DFT results

When the (010) surface of InGa2P3 (Imm2) (5.9 Å film) is calculated with PET-MAD-S 1.6 (machine-learned potential), the surface energy σ is 0.87 J/m².

When the (100) face of CoNiCu (Imm2, No. 44) (film thickness 4.9 Å) is calculated with PBEsol, the surface energy σ is 2.46 J/m².

When the (001) surface of PbF2 (P41212) (6.0 Å film) is calculated with optB86b-vdW (remark: doubtful: it includes the strain energy of another functional's geometry), the surface energy σ is 0.47 J/m².

We ran PBE on the (100) face of CuInSe₂ (copper indium selenide) (Pmn2₁, No. 31) (film thickness 8.3 Å) and found that its surface energy σ is 0.26 J/m².